First-principles data

We ran r2SCAN on r2SCAN+rVV10 geometries on a surface Mo atom (bonded to 10 Mo, and to 2 C and Mo of the adsorbate; 0.2 Å above the adsorbate-free surface's top heavy atom; one of 3 alike) beside intact adsorbed Mo(C6H6)2 on bare (110)-oriented molybdenum surface (coverage 0.89 per nm²) (remark: partly dissociated, with a bond stretched by over 18%) and found that its Bader charge of Mo (ground state) is 0.23 e and its Bader charge of Mo (with the core hole, counting its charge) is -0.23 e.
When Mo migration by the vacancy mechanism in ScAl [Pm-3m] (on Al's site, paired with a vacancy of Al) is calculated with r2SCAN, the Bader charge of Mo (at the transition state) is -2.11 e, the magnetic moment of Mo (at the transition state) is 0.22 μB, the relaxation volume (at the transition state) is 6.0 Å³, the shortest Mo-Al distance (at the transition state) is 2.54 Å and the shortest Mo-Sc distance (at the transition state) is 2.68 Å.
When a Mo atom (bonded to 2 O and 2 Cl, and to 2 Pt of the surface) of intact adsorbed MoO2Cl2 on bare (111)-oriented platinum surface (coverage 0.94 per nm²) is calculated with r2SCAN on r2SCAN+rVV10 geometries (remark: partly dissociated, with a bond stretched by over 18%), the Bader charge of Mo (ground state) is 2.21 e, the Bader charge of Mo (with the core hole, counting its charge) is 1.77 e and the adsorbate's gain of Bader electrons with the core hole (which overstates the charge transfer) is 1.11.
We ran r2SCAN on substitutional Se on the S site adjacent to substitutional Cl on the S site in 2H-molybdenum(IV) sulfide [No. 194] (2H polytype, at the measured lattice, charge +1, atom: Mo with 4 S at 2.39 to 2.40 Å, 1 Cl at 2.46 Å and 1 Se at 2.52 Å, 2.5 Å from the defect) and found that its Bader charge of Mo (ground state) is 1.20 e and its change in the Bader charge of Mo (from the perfect crystal) is -0.04 e.